{"compound": "GaIr₃La₂", "space_group": "R-3m", "method": "r2SCAN", "volume [Å³ per atom]": 19}
{"compound": "BN", "space_group": "R3m", "method": "HSE06", "calculated band gap [eV]": 7.1, "experimental value": "BN (hexagonal, P63/mmc): band gap 5.97 eV (bulk)"}
{"compound": "TiCa₂O₄", "space_group": "I4/mmm", "method": "r²SCAN+rVV10", "formation energy [eV per atom]": -3.4}
{"compound": "Mg₂Si₂As₃P", "space_group": "C2", "method": "r2SCAN", "shear modulus [GPa]": 34, "Young's modulus [GPa]": 87}
{"compound": "TcSi₁₅N₃₂", "space_group": "R-3", "method": "r2SCAN", "bulk modulus [GPa]": 343}
{"compound": "W₈Se₁₁S₁₄", "space_group": "P-3", "method": "r²SCAN+rVV10", "formation energy [eV per atom]": -0.6}
{"compound": "HfMnO₃", "space_group": "R3c", "method": "HSE06, on the structure from r²SCAN+U, of the electrons alone, at long wavelengths", "refractive index": 2.040, "birefringence": 0.036}
{"compound": "Ca(HSO4)2", "space_group": "P-1", "method": "r²SCAN+rVV10", "density [g/cm³]": 2.40, "energy above competing phases [meV/atom]": 25, "cohesive energy [eV/atom]": 4.53}